formula & system & functional & remark & ⁷⁵As nuclear quadrupole coupling constant [MHz] & N↑ − N↓ in the atom's Voronoi cell [electrons] \\
\hline
gallium arsenide (GaAs) & Si$_{\mathrm{As}}$-Va$_{\mathrm{Ga}}$, charge -1, spin 1/2, about Cs symmetry, nucleus: As with 4 Ga at 2.45 to 2.47 Å, 4.0 Å from the atom with the most spin & DD-PBE0 on HSE06 geometries & this charge is never the stable one & 15.6 & 0.040 \\